Simulation summary

Compound & Symmetry & System & measured & Functional & Remark & Result \\
\hline
MoPt₅ & No. 8 & - & - & LDA & - & D(E) averaged from about 0.2 eV below to about 0.2 eV above EF 0.974 states/eV per atom \\
Y₃ScCu₄ & No. 229 & biaxially strained by -1% in the (111) plane & - & PBEsol & - & D(E) averaged from about 0.2 eV below to about 0.2 eV above EF 0.630 states/eV per atom; total energy per atom referenced to zero strain 1.908 meV atom⁻¹; mean in-plane normal stress in the tension-positive convention -1.551 GPa \\
Hf2Nb3N5 & R-3m & - & - & PBE & - & D(E) averaged from about 0.2 eV below to about 0.2 eV above EF 0.402 states/eV per atom \\
Bi4TeSe3 & R-3m & - & - & LDA & - & D(E) averaged from about 0.2 eV below to about 0.2 eV above EF 0.538 states/eV per atom \\
ordered PtGe₀.₂₅Si₀.₇₅ & No. 146 & at the lattice parameters of Co₄GeSi₃ & - & r2SCAN & - & D(E) averaged from about 0.2 eV below to about 0.2 eV above EF 0.209 states/eV per atom \\
caesium (Cs) & No. 229 & biaxially strained by +1.5% in the (111) plane & - & r2SCAN & - & D(E) averaged from about 0.2 eV below to about 0.2 eV above EF 1.173 states/eV per atom; average electron speed at the Fermi level 5.886 10⁵ m/s \\
AgNiPdSn & Amm2 & - & - & vdW-DF-cx & - & D(E) averaged from about 0.2 eV below to about 0.2 eV above EF 0.487 states/eV per atom \\
Sb₂SeTe₂ & No. 166 & at the lattice parameters of Ga₂SeTe₂ & - & PBE+D3(BJ) & doubtful & D(E) averaged from about 0.2 eV below to about 0.2 eV above EF 0.054 states/eV per atom \\
PtSi & P213 & - & - & PBEsol & - & D(E) averaged from about 0.2 eV below to about 0.2 eV above EF 0.235 states/eV per atom \\
AlCu₃ & No. 25 & at the lattice parameters of NiCu₃ & - & rSCAN & - & D(E) averaged from about 0.2 eV below to about 0.2 eV above EF 0.279 states/eV per atom \\
ordered W₀.₈Mo₀.₂N & No. 187 & - & - & r2SCAN & - & D(E) averaged from about 0.2 eV below to about 0.2 eV above EF 0.540 states/eV per atom \\
PtTiN₂ & No. 166 & pressure: 15 GPa & - & r2SCAN & - & D(E) averaged from about 0.2 eV below to about 0.2 eV above EF 0.613 states/eV per atom; average electron speed at the Fermi level 3.891 10⁵ m/s \\
Bi₄Sb & No. 139 & - & - & r2SCAN & - & D(E) averaged from about 0.2 eV below to about 0.2 eV above EF 0.622 states/eV per atom \\
ZnPt & No. 221 & - & - & r2SCAN+rVV10 & - & D(E) averaged from about 0.2 eV below to about 0.2 eV above EF 0.435 states/eV per atom \\
W₃Nb & No. 65 & - & - & r2SCAN & - & D(E) averaged from about 0.2 eV below to about 0.2 eV above EF 0.370 states/eV per atom; average electron speed at the Fermi level 7.613 10⁵ m/s \\
InNbS₂Se₂ & No. 6 & uniaxially strained by -0.75% along [001] & - & PBE+rVV10L & - & D(E) averaged from about 0.2 eV below to about 0.2 eV above EF 0.266 states/eV per atom \\
Zr₃Ag₃Hg₂ & No. 25 & pressure: 4 GPa & - & PBEsol & - & D(E) averaged from about 0.2 eV below to about 0.2 eV above EF 0.611 states/eV per atom \\
nickel (Ni) & No. 225 & - & shear modulus 76 GPa (typical value), Young's modulus 199.5 GPa (293 K, unmagnetised, soft), C11 250 GPa (single crystal, 298 K, demagnetised) & PBEsol & - & D(E) averaged from about 0.2 eV below to about 0.2 eV above EF 1.639 states/eV per atom; average electron speed at the Fermi level 2.893 10⁵ m/s; spin polarisation near the Fermi level -78.91 %; G_Hill 108.2 GPa; polycrystalline Young's modulus (Hill) 280.8 GPa; elastic stiffness constant C11 320.8 GPa \\
cadmium monoxide (CdO) & No. 225 & pressure: 12 GPa & - & WC & doubtful & D(E) averaged from about 0.2 eV below to about 0.2 eV above EF 0.034 states/eV per atom \\
In4N2PSb & Cm & - & - & BLYP & - & D(E) averaged from about 0.2 eV below to about 0.2 eV above EF 0.189 states/eV per atom \\
Pb₃C₂Ge & No. 156 & uniaxially strained by +4.5% along [0001] & - & PBE & - & D(E) averaged from about 0.2 eV below to about 0.2 eV above EF 0.315 states/eV per atom; total energy per atom referenced to zero strain 9.795 meV atom⁻¹; uniaxial stress (+ tensile, − compressive) 2.505 GPa \\
Pt₃PdSi₄ & No. 6 & at the lattice parameters of Pt₃NiSi₄ & - & PBE & - & D(E) averaged from about 0.2 eV below to about 0.2 eV above EF 0.230 states/eV per atom \\
Ti₂VC₃ & No. 71 & biaxially strained by +0.5% in the (100) plane & - & PBEsol & - & D(E) averaged from about 0.2 eV below to about 0.2 eV above EF 0.333 states/eV per atom; total energy per atom referenced to zero strain 0.865 meV atom⁻¹; mean in-plane normal stress in the tension-positive convention 3.088 GPa \\
InBSb₂ & No. 160 & pressure: 1 GPa & - & PBE & - & D(E) averaged from about 0.2 eV below to about 0.2 eV above EF 0.218 states/eV per atom; average electron speed at the Fermi level 4.587 10⁵ m/s \\